rev-vdW-DF2 predicts that F in place of one Ta atom 0.9 Å below the N-terminated ε-TaN(10-11) surface (F relaxes off the site) (remark: metastable, as the impurity lies over 1 eV lower away from the site) has a height of F above the clean surface's top atoms of 0.23 Å, a displacement of F from the lattice site of 2.24 Å, a distance from F to the nearest Ta of 2.14 Å, a distance from F to the nearest N of 2.42 Å, a Bader charge of F of -0.72 e and a largest displacement of a host atom of 1.18 Å.